DFT results

orthorhombic chromium sulfide bromide (Pmmn) | r2SCAN+rVV10 | band gap change under 1% in-plane tensile strain: -43 meV